Task: estimate the PBEsol ΔSCF on r2SCAN+rVV10 geometries result for a C atom (in CH3; bonded to 3 H, and to Si of the surface) of reacted CH2 (turned into CH3 (with H from the slab, on Si)) on (111) face of silicon whose topmost atoms each carry a single hydrogen atom (coverage 0.87 per nm²) (remark: not checked against measurements; other products may be lower).
Answer: shift in C 1s core ionisation energy relative to carbon attached to 4 H in CH4 gas -2.08 eV

Task: estimate the RPBE ΔSCF on r2SCAN+rVV10 geometries result for a C atom (bonded to O and Cr, and to 3 Ru of the surface; one of 3 alike) of intact adsorbed Cr(CO)6 on O(2×2)/Ru(0001) surface with hcp-site O at 1/4 ML coverage (coverage 0.99 per nm²) (remark: not checked against measurements; at best metastable, as a reacted form is lower).
Answer: C 1s BE shift (adsorbate-free surface WF added, ref. C bound to O and Cr in Cr(CO)6 gas) -2.82 eV

Task: estimate the PBEsol ΔSCF on r2SCAN+rVV10 geometries result for a C atom (in C4H10AlO; bonded to H, O and 2 C) of reacted AlMe2(OiPr) (split into C4H10AlO (on Hf and O) and CH3 (on Hf)) on bare monoclinic HfO2(001) (coverage 0.95 per nm²) (remark: not checked against measurements; the surface is metastable, as it has a lower form; other products may be lower).
Answer: C 1s binding energy shift relative to C bonded to H, O and 2 C in gas-phase AlMe2(OiPr) 0.03 eV

Task: estimate the r2SCAN ΔSCF result for the (K_i–C_O) defect complex in low quartz (SiO2) (charge -1, atom: C with 3 Si at 1.75 to 1.76 Å, part of the defect) (remark: such values missed their lab check).
Answer: C 1s XPS chemical shift vs. C on the Si site (q = 0) -11.40 eV, initial-state C 1s binding-energy shift with respect to the C_Si defect with charge 0 -10.27 eV and core-hole screening contribution to the C 1s binding-energy shift with respect to substitutional C_Si with charge 0 -1.13 eV

Q: What does HSE06 ΔSCF on r2SCAN+rVV10 geometries give for a C atom (in C8H21N2Si; bonded to 3 H and C, and to Cu of the surface) of reacted SiH2(NHtBu)2 (split into C8H21N2Si (on Cu and O) and OH (with O from the slab, with no bond to the surface)) on clean Cu2O(111) (coverage 0.81 per nm²) (remark: not checked against measurements; another termination may be more stable; the surface is metastable, as it has a lower form; includes a rearrangement of the slab; other products may be lower)?
A: The core-level C 1s binding-energy shift (relative to C bonded to 3 H and C in gaseous SiH2(NHtBu)2) is 0.07 eV.

Task: estimate the PBEsol ΔSCF on r2SCAN+rVV10 geometries result for a C atom (in C2H5Zn; bonded to 3 H and C) of the adsorbed product of the step O-H* + ZnEt2 → O-ZnEt* + C2H6 on GaAs(110), with one OH on each top Ga and one H on each top As (coverage 0.74 per nm²) (remark: not checked against measurements; the surface is metastable, as it has a lower form; the product may have lower forms).
Answer: C 1s chemical shift with respect to C bonded to 3 H and C in diethylzinc vapor -1.15 eV

Q: What does HSE06 ΔSCF on r2SCAN+rVV10 geometries give for a C atom (in C2H5S; bonded to 3 H and C) of reacted EtSH (split into C2H5S (on Si) and H (on C)) on bare (11-20) face of 4H-SiC (coverage 0.93 per nm²) (remark: not checked against measurements; other products may be lower)?
A: The C 1s binding energy shift relative to C bonded to 3 H and C in gas-phase ethanethiol is -1.08 eV.

Task: estimate the HSE06 ΔSCF on r2SCAN+rVV10 geometries result for a C atom (in C12H30HfN3; bonded to 2 H, N and C; one of 6 alike) of the adsorbed product of the step N-H* + Hf(NEt2)4 → N-Hf(NEt2)3* + HNEt2 on (0001) surface of β-Si3N4 with NH2 and NH coverages of 6.0 and 6.0 nm⁻² (coverage 0.67 per nm²) (remark: not checked against measurements; the product may have lower forms).
Answer: core-level C 1s binding-energy shift (relative to C bonded to 2 H, N and C in gaseous Hf(NEt2)4, a mean over 8 such atoms) -1.29 eV

Q: What does PBEsol ΔSCF on r2SCAN geometries give for the (V_C–Al_C) defect complex in diamond (C) (charge +1, atom: C with 4 C at 1.51 to 1.55 Å, 2.7 Å from the defect) (remark: such values missed their lab check; one k-point can split like atoms by about 0.3 eV; less sure, as charge may have moved towards the hole)?
A: The C 1s core-level shift (CLS) referenced to the ideal bulk crystal is 0.54 eV.

Task: estimate the HSE06 ΔSCF on r2SCAN geometries result for the (Ga_Al–C_O) defect complex in α-Al2O3 [R-3c, rhombohedral] (charge +2, atom: C with 2 O at 1.52 to 1.56 Å, 1 Ga at 1.98 Å and 2 Al at 2.05 to 2.13 Å, part of the defect) (remark: such values missed their lab check).
Answer: C 1s XPS chemical shift vs. C on the Al site (q = +1) -5.04 eV

Q: What does RPBE ΔSCF on r2SCAN+rVV10 geometries give for a C atom (bonded to H, 2 C and Mg, and to Mo of the surface; one of 2 alike) of intact adsorbed MgCp2 on pristine molybdenum (110) substrate (coverage 0.89 per nm²) (remark: not checked against measurements; partly dissociated, with a bond stretched by over 18%)?
A: The core-level C 1s binding-energy shift (relative to C bonded to H, 2 C and Mg in gaseous MgCp2, after adding the adsorbate-free surface's work function) is -1.16 eV.

Task: estimate the RPBE ΔSCF on r2SCAN+rVV10 geometries result for a C atom (in C4H10AlO; bonded to 3 H and Al) of the adsorbed product of the step AlMe2(OiPr) → AlMe(OiPr)* + Me* on bare W(110) (coverage 0.88 per nm²) (remark: not checked against measurements; the product may have lower forms; a charge-transfer final state, so the main line may lie higher).
Answer: C 1s core-level shift vs. C bonded to 3 H and Al in gaseous AlMe2(OiPr) (adsorbate-free surface work function added) -1.23 eV